First-principles data

* BaGa (space group #194): SCAN DOS within ~0.4 eV of E_F 0.887 states/eV per atom
* Zr4I4BrCl3 (space group P1): r²SCAN+D3(BJ) bulk elastic modulus 25 GPa
* double perovskite Ba2YSbO6 (space group Fm-3m), Lu substituting for Y, 1 in 4: GAM (remark: doubtful: it includes the strain energy of another functional's geometry) ΔE_sub 0.16 eV
* OsSbTe (space group #14), Ir at the Os position (Ir_{Os}), site fraction 1/16: r2SCAN meta-GGA a 6.668 Å, unit-cell parameter b 6.558 Å, lattice parameter c 6.731 Å, mean distance between the dopant and its 6 nearest neighbours 2.662 Å, relative variation of the volume per atom 0.331 %
* Sr2CaI6, S at the I position (S_{I}) (next to 2 Ca and 1 Sr) in a sheet, site fraction 1/18: HSE06 hybrid DFT a 4.769 Å, unit-cell parameter b 24.26 Å, thickness excluding van der Waals radii 3.717 Å, mean distance between the dopant and its 3 nearest neighbours 2.851 Å, areal strain based on area per atom -0.357 %
* TiCuAl4 (space group #139), Fe at the Cu position (Fe_{Cu}), site fraction 1/4: v2-sregTM DOS within ~0.4 eV of E_F 0.759 states/eV per atom, spin polarization near the Fermi level 0.16 %, cell spin magnetic moment 1.244 μ_B, maximum local spin moment 1.489 μ_B
* AuAl (space group Cmcm), Cd substituting for Al, 1 in 12: TM DOS within ~0.4 eV of E_F 0.272 states/eV per atom
* La2GeI2 (space group #164), two-dimensional crystal, N = 3 layers: r²SCAN+rVV10 (remark: doubtful) orientationally averaged effective hole mass (harmonic average) 0.412 m_0